Simulation summary

Task: estimate the rev-vdW-DF2 result for the reaction Ni(tmeda)Cl2(g) + 2 Zn(C2H5)2(g) → Ni(s) + 2 Zn(C2H5)Cl(g) + 3/2 C2H4(g) + 1/2 C2H6(g) + 2 C2H2(g) + 2 HCN(g) + 11/2 H2(g) (tmeda: tetramethylethylenediamine) (remark: this method missed its lab check, putting depositions too far uphill).
Answer: electronic reaction energy 9.24 eV, reaction free energy with each gas at 1 bar (200 °C) 0.19 eV, reaction free energy with each gas at 1 bar (300 °C) -1.34 eV and reaction free energy with each gas at 1 bar (400 °C) -2.89 eV

Q: What does optB88-vdW//rev-vdW-DF2 give for the reaction 2 Ni(iPr-dad)2(g) + 3 Al(C2H5)3(g) → Ni2Al3(s) + 8 CH3CCH(g) + 9 C2H4(g) + 8 HCN(g) + 33/2 H2(g) (iPr-dad: 1,4-diisopropyl-1,4-diazabutadiene) (remark: this method missed its lab check, putting depositions too far uphill)?
A: The electronic reaction energy is 37.13 eV, the reaction free energy with each gas at 1 bar (200 °C) is 6.26 eV, the reaction free energy with each gas at 1 bar (300 °C) is 0.92 eV and the reaction free energy with each gas at 1 bar (400 °C) is -4.42 eV.

Task: estimate the RPBE//rev-vdW-DF2 result for the reaction 3 HfI4(g) + 9/2 N2H4(g) → Hf3N4(s) + 3/2 N2(g) + 2 NH3(g) + 12 HI(g) (remark: this method missed its lab check, putting depositions too far uphill).
Answer: electronic reaction energy 2.33 eV, reaction free energy with each gas at 1 bar (200 °C) -4.14 eV, reaction free energy with each gas at 1 bar (300 °C) -5.09 eV and reaction free energy with each gas at 1 bar (400 °C) -6.07 eV

Task: estimate the optB88-vdW//rev-vdW-DF2 result for the reaction NiCp(NO)(g) + Al(CH3)3(g) → NiAl(s) + CpH(g) + CO(g) + 1/2 N2(g) + 2 CH4(g) (remark: this method missed its lab check, putting depositions too far uphill).
Answer: electronic reaction energy -2.88 eV, reaction free energy with each gas at 1 bar (200 °C) -4.32 eV, reaction free energy with each gas at 1 bar (300 °C) -4.60 eV and reaction free energy with each gas at 1 bar (400 °C) -4.88 eV